{"formula": "wurtzite GaN", "sg": "P63mc", "case": "interstitial F, charge 0, spin 1/2, about Cs symmetry, nucleus: Ga with 4 N at 1.93 to 1.95 Å, 4.1 Å from the atom with the most spin, mean of 2 alike", "xc": "DD-PBE0 on HSE06 geometries", "remark": "this charge is never the stable one; the isotropic part lacks core polarization", "⁶⁹Ga isotropic hyperfine coupling [MHz]": -2.75, "anisotropic part (A∥ − a_iso)/2 of the ⁶⁹Ga hyperfine interaction [MHz]": 1.85}
{"formula": "beta-Ga₂O₃", "sg": "No. 12", "case": "point defect Vac_Ga, charge -2, spin 1/2, on the Ga site with 4 O at a mean 1.84 Å, about Cs symmetry, nucleus: Ga with 6 O at 1.91 to 2.11 Å, 1.98 Å from the atom with the most spin, mean of 2 alike", "xc": "DD-PBE0 on HSE06 geometries", "remark": "the state is in doubt; the isotropic part lacks core polarization", "⁶⁹Ga isotropic hyperfine coupling [MHz]": -83.3, "anisotropic part (A∥ − a_iso)/2 of the ⁶⁹Ga hyperfine interaction [MHz]": -0.71}